First-principles data

At the r2SCAN + spin-orbit coupling level, conduction electrons in tetragonal As1 O4 Pr1 in I4_1/a, tetragonal shows a Seebeck coefficient S at T = 600 K and doping concentration 1e+18 cm⁻³ of -722 μV K⁻¹, a Seebeck coefficient S at T = 600 K and doping concentration 1e+19 cm⁻³ of -524 μV K⁻¹, a Seebeck coefficient S at T = 600 K and doping concentration 1e+20 cm⁻³ of -332 μV K⁻¹ and a Seebeck coefficient S at T = 600 K and doping concentration 1e+21 cm⁻³ of -156 μV K⁻¹.
According to HSE06 + spin-orbit coupling, conduction electrons in hexagonal Al3 C3 Sc1 in P6_3/mmc, hexagonal has a Seebeck coefficient S at T = 600 K and doping concentration 1e+18 cm⁻³ of -588 μV K⁻¹, a Seebeck coefficient S at T = 600 K and doping concentration 1e+19 cm⁻³ of -392 μV K⁻¹, a Seebeck coefficient S at T = 600 K and doping concentration 1e+20 cm⁻³ of -204 μV K⁻¹ and a Seebeck coefficient S at T = 600 K and doping concentration 1e+21 cm⁻³ of -69 μV K⁻¹.
At the r2SCAN + spin-orbit coupling level, conduction electrons in orthorhombic Ag1 Ba1 Se2 Te1 Y1 in Cmcm, orthorhombic shows a Seebeck coefficient S at T = 600 K and doping concentration 1e+18 cm⁻³ of -571 μV K⁻¹, a Seebeck coefficient S at T = 600 K and doping concentration 1e+19 cm⁻³ of -374 μV K⁻¹, a Seebeck coefficient S at T = 600 K and doping concentration 1e+20 cm⁻³ of -185 μV K⁻¹ and a Seebeck coefficient S at T = 600 K and doping concentration 1e+21 cm⁻³ of -55 μV K⁻¹.
At the r2SCAN + spin-orbit coupling level, holes in cubic Ca6 F1 N1 Sn2 in Fm-3m, cubic (remark: The undoped crystal's own electrons and holes change the coefficient by 10 μV/K or more up to 10¹⁸ per cm³ at 600 K and up to 10¹⁹ at 900 K, and the second set's often at heavier doping and lower temperature too. Those values hang on the gap, and on giving electrons and holes the same relaxation time. r2SCAN usually makes a gap too narrow. HSE06 gives these bands a gap of 0.51 eV) shows a Seebeck coefficient S at T = 600 K and doping concentration 1e+18 cm⁻³ of 148 μV K⁻¹, a Seebeck coefficient S at T = 600 K and doping concentration 1e+19 cm⁻³ of 236 μV K⁻¹ and a Seebeck coefficient S at T = 600 K and doping concentration 1e+20 cm⁻³ of 112 μV K⁻¹.
According to HSE06 + spin-orbit coupling, conduction electrons in cubic Sc2O3 in Ia-3, cubic has a Seebeck coefficient S at T = 600 K and doping concentration 1e+18 cm⁻³ of -592 μV K⁻¹, a Seebeck coefficient S at T = 600 K and doping concentration 1e+19 cm⁻³ of -395 μV K⁻¹, a Seebeck coefficient S at T = 600 K and doping concentration 1e+20 cm⁻³ of -205 μV K⁻¹ and a Seebeck coefficient S at T = 600 K and doping concentration 1e+21 cm⁻³ of -63 μV K⁻¹.
According to r2SCAN + spin-orbit coupling, holes in cubic Al6 Cd4 Mo1 O16 in I-43m, cubic (remark: The holes are so heavy that they may hop rather than move in bands, which the calculation assumes) has a Seebeck coefficient S at T = 600 K and doping concentration 1e+18 cm⁻³ of 832 μV K⁻¹, a Seebeck coefficient S at T = 600 K and doping concentration 1e+19 cm⁻³ of 634 μV K⁻¹, a Seebeck coefficient S at T = 600 K and doping concentration 1e+20 cm⁻³ of 436 μV K⁻¹ and a Seebeck coefficient S at T = 600 K and doping concentration 1e+21 cm⁻³ of 238 μV K⁻¹.
At the HSE06 + spin-orbit coupling level, holes in orthorhombic Ir1 Lu1 Si1 in Pnma, orthorhombic shows a Seebeck coefficient S at T = 600 K and doping concentration 1e+18 cm⁻³ of -12 μV K⁻¹, a Seebeck coefficient S at T = 600 K and doping concentration 1e+19 cm⁻³ of -12 μV K⁻¹, a Seebeck coefficient S at T = 600 K and doping concentration 1e+20 cm⁻³ of -11 μV K⁻¹ and a Seebeck coefficient S at T = 600 K and doping concentration 1e+21 cm⁻³ of 0 μV K⁻¹.
According to r2SCAN + spin-orbit coupling, holes in monoclinic Al2 Ga1 O12 P3 in C2, monoclinic (remark: The holes are so heavy that they may hop rather than move in bands, which the calculation assumes) has a Seebeck coefficient S at T = 600 K and doping concentration 1e+18 cm⁻³ of 841 μV K⁻¹, a Seebeck coefficient S at T = 600 K and doping concentration 1e+19 cm⁻³ of 642 μV K⁻¹, a Seebeck coefficient S at T = 600 K and doping concentration 1e+20 cm⁻³ of 444 μV K⁻¹ and a Seebeck coefficient S at T = 600 K and doping concentration 1e+21 cm⁻³ of 246 μV K⁻¹.
According to HSE06 + spin-orbit coupling, conduction electrons in rhombohedral Cd1 Ga4 S1 Sb4 in R3m, rhombohedral has a Seebeck coefficient S at T = 600 K and doping concentration 1e+18 cm⁻³ of -276 μV K⁻¹, a Seebeck coefficient S at T = 600 K and doping concentration 1e+19 cm⁻³ of -128 μV K⁻¹ and a Seebeck coefficient S at T = 600 K and doping concentration 1e+20 cm⁻³ of -99 μV K⁻¹.
According to HSE06 + spin-orbit coupling, conduction electrons in orthorhombic Cu1 Na1 S3 Zr1 in Cmcm, orthorhombic has a Seebeck coefficient S at T = 600 K and doping concentration 1e+18 cm⁻³ of -670 μV K⁻¹, a Seebeck coefficient S at T = 600 K and doping concentration 1e+19 cm⁻³ of -472 μV K⁻¹, a Seebeck coefficient S at T = 600 K and doping concentration 1e+20 cm⁻³ of -280 μV K⁻¹ and a Seebeck coefficient S at T = 600 K and doping concentration 1e+21 cm⁻³ of -104 μV K⁻¹.
At the HSE06 + spin-orbit coupling level, conduction electrons in monoclinic O6 Th1 Ti2 in C2/c, monoclinic shows a Seebeck coefficient S at T = 600 K and doping concentration 1e+18 cm⁻³ of -815 μV K⁻¹, a Seebeck coefficient S at T = 600 K and doping concentration 1e+19 cm⁻³ of -617 μV K⁻¹, a Seebeck coefficient S at T = 600 K and doping concentration 1e+20 cm⁻³ of -419 μV K⁻¹ and a Seebeck coefficient S at T = 600 K and doping concentration 1e+21 cm⁻³ of -221 μV K⁻¹.
At the r2SCAN + spin-orbit coupling level, electrons in Sb2AsS2 in C2/m (remark: The undoped crystal's own electrons and holes change the coefficient by 10 μV/K or more up to 10¹⁸ per cm³ at 600 K and up to 10¹⁹ at 900 K, and the second set's often at heavier doping and lower temperature too. Those values hang on the gap, and on giving electrons and holes the same relaxation time. r2SCAN usually makes a gap too narrow. HSE06 gives these bands a gap of 0.59 eV) shows a Seebeck coefficient S at T = 600 K and doping concentration 1e+18 cm⁻³ of -295 μV K⁻¹, a Seebeck coefficient S at T = 600 K and doping concentration 1e+19 cm⁻³ of -281 μV K⁻¹, a Seebeck coefficient S at T = 600 K and doping concentration 1e+20 cm⁻³ of -125 μV K⁻¹ and a Seebeck coefficient S at T = 600 K and doping concentration 1e+21 cm⁻³ of -69 μV K⁻¹.